Calculated properties

Cu2C2N2SeS in Pm, #6; TPSS; calculated bandgap energy 2.21 eV
YPt6Ga in P4/mmm, #123, substitutional lithium on the gallium site, 1 in 4; PBEsol; D(E) averaged from about 0.4 eV below to about 0.4 eV above EF 0.636 states/eV per atom
SrTcO3 in C2/m, (100) surface, 12.2 Å film; r2SCAN+D3(BJ)-ATM; CBM depth below vacuum 2.95 eV
Ti3Mn4Cr in Im-3m, #229; PBEsol+SOC (remark: doubtful); calculated bandgap energy 0.00 eV
Mg2Cd3ZnSe6 in Cm, #8, neutral vacancy on the magnesium sublattice (site 1 of 2), 36-atom cell; SCAN+rVV10 (remark: doubtful: the moment doesn't fit the electron count, so bands are partly filled on this k-mesh); net spin magnetisation per cell 1.739 Bohr magnetons; largest local magnetic moment (spin contribution) 0.250 Bohr magnetons
Ti8Al in I4/mmm; PBEsol; bulk elastic modulus 117 GPa
V2FeIr9 in P4/mmm, #123, neutral vacancy on the iridium sublattice (site 2 of 4), 48-atom cell; PBEsol (remark: not the ground state); D(E) averaged from about 0.4 eV below to about 0.4 eV above EF 0.821 states/eV per atom; spin polarisation near the Fermi level 2.97 %; largest local magnetic moment (spin contribution) 2.761 Bohr magnetons
MnBiAsO5 in P-1, #2, substitutional chromium on the manganese site, 1 in 4; r2SCAN+rVV10 (remark: doubtful: it includes the strain energy of another functional's geometry); energy of substitution 0.66 eV
MnAl2Ge in Cmcm, (001) surface, 3.9 Å film; PBEsol; work function Φ 3.80 eV
Rb2LiRhH6 in P-3m1, #164, neutral vacancy on the rhodium sublattice, 60-atom cell; r2SCAN+rVV10; net spin magnetisation per cell 3 Bohr magnetons; largest local magnetic moment (spin contribution) 0.339 Bohr magnetons
HfPtTe4 in P-3m1, #164; HISS (remark: doubtful); D(E) averaged from about 0.4 eV below to about 0.4 eV above EF 0.127 states/eV per atom
FrHPo in Amm2, #38, (010) facet, 6.2 Å film; PBEsol; surface formation energy 0.15 J/m^2